Computed values

Ag1 Al1 Cu2 (#123) | DFT (PBEsol) | Debye temperature from elastic wave velocities 318.2 K
Ga1 Na1 S1 Te1 (#9) | HSE06 hybrid DFT | Debye temperature from elastic wave velocities 191.1 K
As1 Ca1 Mn2 N1 (#63) | PET-OMat-S (machine-learned potential) (remark: not the ground state) | Debye temperature from elastic wave velocities 461.2 K
Ba1 Mg1 Te2 (#166) | DFT-LDA | Debye temperature from elastic wave velocities 206.1 K
Ba1 Li2 Sb2 Sr1 (#164) | AM05 | Debye temperature from elastic wave velocities 251.3 K
Cd2 Mg5 O7 (#160) | DFT (PBEsol) | Debye temperature from elastic wave velocities 404.9 K
SrCa3Au4As4 (C2/m) | DFT (PBEsol) | Debye temperature from elastic wave velocities 239.1 K
Cl6 Ge2 Rb1 Tl1 (#146) | DFT (PBEsol) | Debye temperature from elastic wave velocities 115.0 K